Task: estimate the r²SCAN result for the TmPt<sub>2</sub>Si<sub>2</sub>(102) surface (space group #139).
Answer: surface energy 1.3 J/m²